| formula | symmetry | case | theory | result |
|---|---|---|---|---|
| LiGeSbTe3 | P3m1 | temperature: 300 | Boltzmann equation in PET-MAD, on a structure that the potential relaxed and DFT didn't | average phonon linewidth-to-frequency ratio at 300 K from the Boltzmann transport equation with a machine-learned interatomic potential 12.58 % |
| magnesium mercury selenide (MgHg2Se3) | Imm2 | temperature: 300 | Boltzmann equation in PET-MAD, on a structure that the potential relaxed and DFT didn't | average phonon linewidth-to-frequency ratio at 300 K from the Boltzmann transport equation with a machine-learned interatomic potential 8.05 % |
| mercury tin arsenide (HgSnAs2) | I-42d | temperature: 300, grain: 20 | Boltzmann equation in PET-MAD, on a structure that the potential relaxed and DFT didn't | average phonon linewidth-to-frequency ratio at 300 K from the Boltzmann transport equation with a machine-learned interatomic potential 1.42 %; MLIP-BTE fraction of phonon thermal conductivity arising from intermode tunneling at 300 K 2.79 %; relative contribution of four-phonon processes to the scattering of heat-carrying modes at 300 K, from the Boltzmann transport equation with a machine-learned potential 28.6 %; phonon mean free path at 50% cumulative lattice thermal conductivity at 300 K (BTE, machine-learning potential) 98.9 nm |
| calcium vanadium oxide (CaV3O8) | P21/m | temperature: 300 | Boltzmann equation in PET-OMat, on a structure that the potential relaxed and DFT didn't | average phonon linewidth-to-frequency ratio at 300 K from the Boltzmann transport equation with a machine-learned interatomic potential 5.57 %; MLIP-BTE fraction of phonon thermal conductivity arising from intermode tunneling at 300 K 26.42 %; relative contribution of four-phonon processes to the scattering of heat-carrying modes at 300 K, from the Boltzmann transport equation with a machine-learned potential 11.7 %; phonon mean free path at 50% cumulative lattice thermal conductivity at 300 K (BTE, machine-learning potential) 4.3 nm |
| titanium vanadium oxide (Ti2VO5) | C2/c | temperature: 300, grain: 50 | Boltzmann equation in PET-OMat, on a structure that the potential relaxed and DFT didn't | average phonon linewidth-to-frequency ratio at 300 K from the Boltzmann transport equation with a machine-learned interatomic potential 2.65 %; MLIP-BTE fraction of phonon thermal conductivity arising from intermode tunneling at 300 K 9.68 %; relative contribution of four-phonon processes to the scattering of heat-carrying modes at 300 K, from the Boltzmann transport equation with a machine-learned potential 6.3 %; phonon mean free path at 50% cumulative lattice thermal conductivity at 300 K (BTE, machine-learning potential) 34.5 nm |
| Sc3AsTe3 | I4132 | temperature: 300, grain: 20 | Boltzmann equation in PET-MAD, on a structure that the potential relaxed and DFT didn't | average phonon linewidth-to-frequency ratio at 300 K from the Boltzmann transport equation with a machine-learned interatomic potential 1.24 %; MLIP-BTE fraction of phonon thermal conductivity arising from intermode tunneling at 300 K 7.50 %; relative contribution of four-phonon processes to the scattering of heat-carrying modes at 300 K, from the Boltzmann transport equation with a machine-learned potential 4.1 %; phonon mean free path at 50% cumulative lattice thermal conductivity at 300 K (BTE, machine-learning potential) 85.4 nm |
| Sn5Te6 | C2/m | temperature: 300 | Boltzmann equation in PET-MAD, on a structure that the potential relaxed and DFT didn't | average phonon linewidth-to-frequency ratio at 300 K from the Boltzmann transport equation with a machine-learned interatomic potential 3.20 %; relative contribution of four-phonon processes to the scattering of heat-carrying modes at 300 K, from the Boltzmann transport equation with a machine-learned potential 12.0 %; phonon mean free path at 50% cumulative lattice thermal conductivity at 300 K (BTE, machine-learning potential) 13.3 nm |
| magnesium mercury telluride (MgHg4Te5) | I-4m2 | temperature: 300 | Boltzmann equation in PET-MAD, on a structure that the potential relaxed and DFT didn't | average phonon linewidth-to-frequency ratio at 300 K from the Boltzmann transport equation with a machine-learned interatomic potential 5.09 %; MLIP-BTE fraction of phonon thermal conductivity arising from intermode tunneling at 300 K 7.48 %; relative contribution of four-phonon processes to the scattering of heat-carrying modes at 300 K, from the Boltzmann transport equation with a machine-learned potential 40.2 %; phonon mean free path at 50% cumulative lattice thermal conductivity at 300 K (BTE, machine-learning potential) 61.8 nm |
| nickel germanate (Ni2GeO4) | Fd-3m | temperature: 300 | Boltzmann equation in PET-OMat, on a structure that the potential relaxed and DFT didn't | average phonon linewidth-to-frequency ratio at 300 K from the Boltzmann transport equation with a machine-learned interatomic potential 1.04 %; MLIP-BTE fraction of phonon thermal conductivity arising from intermode tunneling at 300 K 1.68 %; relative contribution of four-phonon processes to the scattering of heat-carrying modes at 300 K, from the Boltzmann transport equation with a machine-learned potential 3.8 %; phonon mean free path at 50% cumulative lattice thermal conductivity at 300 K (BTE, machine-learning potential) 121.1 nm |